First-principles data

According to r2SCAN+rVV10, C12H24MnN6O8 [P-1] has a mean electron mass of 8.50 m_e.
According to r2SCAN, SrMgPdZn2 [Imm2] has an elastic constant (C11) of 68.9 GPa, an elastic constant (C12) of 39.0 GPa, an elastic constant (C13) of 48.1 GPa, an elastic constant (C22) of 73.6 GPa, an elastic constant (C23) of 46.5 GPa and an elastic constant (C33) of 81.3 GPa.
At the r2SCAN level, Cu2PtSr [R3m] shows a volume of 21 Å³/atom.
At the r2SCAN+rVV10 level, Bi2Ca2Sr2O [I4/mmm] shows a nearest neighbours (Ca–O) of 2.41 Å, a nearest neighbours (Sr–O) of 2.80 Å and a nearest neighbours (Ca–Bi) of 3.33 Å.